DFT results

Formula, Space group, Method, DOS at EF [per eV per atom]
Sc2Zr3In3, Pmmm, r²SCAN, 0.84
monoclinic Cr3Te4, -, r²SCAN+rVV10, 0.31
Ca2Pd2Au, Immm, r²SCAN, 0.30
Ir2Ca2Ge, #15, r²SCAN, 0.18
TlPb2NpO8, Cmmm, r²SCAN, 0.16
ZnBa2Ge, #11, r²SCAN, 0.21
Sn3Ni2Y2, #63, r²SCAN, 0.48
Al3Pd2IrHf3, #189, r²SCAN, 0.53
Ga2ZnCo2, #127, r²SCAN, 0.25
Pd14TaMg, #123, r²SCAN, 0.82
OsYNa2O6, #14, r²SCAN, 0.32
AlZn2Ag, #47, r²SCAN, 0.25
PtRhV, #63, r²SCAN, 0.76
Ga4Rh2RuSr, #166, r²SCAN, 0.26
Cu2RuY8, #12, r²SCAN, 0.64
Ga2V2Nb, #12, r²SCAN, 0.48